Simulation summary

At the PBEsol level, PdSiZr in P6̄m2 shows a density of states within about 0.4 eV of the Fermi level of 0.443 states/eV per atom, a shear modulus (Hill average) of 77.85 GPa, a Young's modulus (Hill average) of 202.2 GPa, an elastic constant C11 of 310.8 GPa, an elastic constant C12 of 137.5 GPa and an elastic constant C13 of 121.6 GPa. At the TASK level, BiFe₂O₈Sb in Immm (+2.4% uniaxial strain along [100]) shows a calculated smallest direct gap of 1.295 eV. According to SevenNet-l3i5 (machine-learned potential), Hf3CO2 in I4/mmm (remark: without LO-TO splitting) has a top optical phonon of 671 cm-1. At the r2SCAN level, AgSi₃Sr in I4mm (+2.4% biaxial strain in the (110) plane) shows a density of states within about 0.2 eV of the Fermi level of 0.217 states/eV per atom, an energy relative to the unstrained cell of 8.222 meV/atom and a mean in-plane stress, positive in tension of 2.805 GPa. At the HSE06 level, Cu₂PS₄ in I4̄2m (+2.4% biaxial strain in the (001) plane, other dimensions held) (remark: doubtful: it relaxed to a cell whose proportions differ from the given one's by over 8%) shows a density of states within about 0.2 eV of the Fermi level of 0.570 states/eV per atom, an energy relative to the unstrained cell of 6.845 meV/atom and a mean in-plane stress, positive in tension of 2.217 GPa. At the PBEsol level, AlAu₂BaGe in F222 shows a density of states within about 0.4 eV of the Fermi level of 0.454 states/eV per atom and a highest zone-centre vibration of the computed cell of 232.0 cm⁻¹. According to PET-OMat-S (machine-learned potential), BeCl₄Cu₂ in I4̄2m (at 16 GPa) has a lowest optical phonon at the zone centre (negative if imaginary) of 12.30 cm⁻¹. According to r2SCAN, GeLiPdY in F4̄3m has a density of 6.674 g/cm³, a mean distance to the nearest neighbour of 2.811 Å, a lattice constant a of 6.492 Å and a mean distance from the Ge site to its 8 nearest neighbours of 2.811 Å.